crystal  symmetry  system  theory  remark  substitutional energy [eV]
beta-InSe  P63/mmc  Sb substituting for Se, 1 in 16  PBEsol+D3(BJ)  doubtful: it includes the strain energy of another functional's geometry  1.93
InAuSb2  P3m1  Hg substituting for Au, 1 in 9  PBEsol  -  -0.08
GaAl3O6  Cm  F substituting for O (site 1 of 6), 1 in 18  PBEsol  -  2.01
B2Os2Th  Fddd  La(Th), 1 in 6  r2SCAN+D3(BJ)-ATM  doubtful: it includes the strain energy of another functional's geometry  0.14
BiLiO6Pb2  R3  Ta(Pb) (site 2 of 2), 1 in 6  PBE  doubtful: it includes the strain energy of another functional's geometry  -6.98
ordered CsCl0.75Br0.25  Pmmm  Te(Br), 1 in 4  MACE-MPA-0+D3(BJ) (machine-learned potential)  -  3.49
BrPTi  P3m1  C(P), 1 in 9  r2SCAN+D3(BJ)  -  2.48
CoCdSb2S2  Pm  Se substituting for S (next to 2 Cd, 1 Co and 1 Sb), 1 in 8  PET-OMat-S (machine-learned potential)  -  0.14
Mo3S6Se2Ta  Pm  N(S) (site 2 of 6), 1 in 12  PBE  doubtful: it includes the strain energy of another functional's geometry  1.11
rutile vanadium dioxide  -  N(O), 1 in 16  PBE  doubtful: it includes the strain energy of another functional's geometry  2.97
Sc2Se2Te  -  As(Te) in a sheet, 1 in 7  PBEsol  -  0.85
α-Si3N4  P31c  Se substituting for N (site 1 of 4), 1 in 16  MACE-MPA-0 (machine-learned potential)  -  4.74